Compound & Space group & System & Method & Remark & Result \\
\hline
AgAlSe$_{2}$ & No. 115 & -3% biaxial strain in the (001) plane & HSE06 & - & strain perpendicular to the (001) plane 3.371 % \\
PbFI & - & sheet, -1% uniaxial strain in its plane, at right angles to a shortest lattice vector & LDA & without LO-TO splitting & ω$_{max}$(Γ) 352 cm-1 \\
Co$_{4}$Ga & No. 87 & -3.6% biaxial strain in the (001) plane & HSE06 & - & N(E) within ~0.2 eV of E$_{F}$ 0.294 states/eV per atom; spin polarisation near the Fermi level -25.61 %; maximum atom-resolved spin moment 1.794 μ_B \\
Ta3Ni5 & Cmmm & - & PET-OMat-S (machine-learned potential) & - & atomic volume 13.4 Å³ per atom \\
Hf$_{4}$Zr$_{2}$FeAs$_{2}$ & No. 38 & - & r2SCAN & - & unit-cell edge length a 3.499 Å; lattice constant b 12.95 Å; unit cell dimension c 7.493 Å; mass per unit volume 10.78 g/cc; ⟨d$_{NN}$⟩ 2.719 Å; d$_{min}$(Zr–first shell) 2.555 Å \\
Tl2MnFCl3 & Immm & - & HSE06 & not the ground state & maximum atom-resolved spin moment 4.380 μ_B \\
Pd$_{2}$Zn$_{3}$ & No. 164 & - & MACE-MPA-0 (machine-learned potential) & - & G$_{H}$ 20.73 GPa; Young's modulus (Voigt–Reuss–Hill average) 57.85 GPa; C$_{11}$ 127.0 GPa; C$_{12}$ 81.59 GPa; C$_{13}$ 61.24 GPa; C$_{33}$ 170.5 GPa \\
CaMgCo$_{2}$Si$_{2}$ & No. 164 & at 6 GPa & PBEsol & - & N(E) within ~0.2 eV of E$_{F}$ 0.662 states/eV per atom; spin polarisation near the Fermi level -4.22 %; maximum atom-resolved spin moment 0.153 μ_B \\
TaNb4W5 & P4/mmm & - & PBEsol & - & N(E) within ~0.2 eV of E$_{F}$ 0.640 states/eV per atom \\
Ti$_{2}$CoPd$_{2}$Si$_{4}$ & No. 164 & - & r2SCAN & - & B$_{0}$ 157 GPa \\
K$_{4}$Ta$_{3}$NbO$_{12}$ & No. 229 & - & LDA & doubtful: it includes the strain energy of another functional's geometry & enthalpy of formation -3.00 eV atom⁻¹ \\
Mg$_{3}$HgZn$_{2}$S$_{6}$ & No. 8 & - & BLYP+D3(BJ) & - & CBM effective mass 0.22 m_e \\
LiCd$_{2}$GaTe$_{4}$ & No. 121 & - & MACE-MPA-0+D3(BJ) (machine-learned potential) & - & atomic volume 31.9 Å³ per atom \\
Pt$_{4}$Ag$_{2}$Se$_{3}$S$_{3}$ & No. 156 & - & PBEsol & - & enthalpy of formation -0.32 eV atom⁻¹ \\
Mo$_{3}$Co$_{2}$Cu$_{3}$ & No. 155 & on the lattice of Mo3Ir2Cu3 & r2SCAN & - & N(E) within ~0.2 eV of E$_{F}$ 0.615 states/eV per atom; spin polarisation near the Fermi level -18.26 %; maximum atom-resolved spin moment 1.470 μ_B \\
MnNi$_{6}$Zn & No. 187 & -3.6% uniaxial strain along [1-100] & r2SCAN & doubtful & strain energy 10.05 meV per atom \\